Q: What does HISS give for the •Ge≡O3 defect near the GeO<sub>2</sub>/Ge(110) interface (2.0 Å into the amorphous GeO2 from interface 2) (remark: one site in one model; the same calculation in HSE06 missed its lab check)?
A: The transition level above valence band of Ge (+1/0) is 0.01 eV and the transition level above valence band of Ge (0/-1) is 0.83 eV.